Simulation summary

Ba2CoTaO6 (Immm)
functional: r2SCAN+U
slope of ln(magnetic moment) vs. ln(volume): 0.00
B: 162 GPa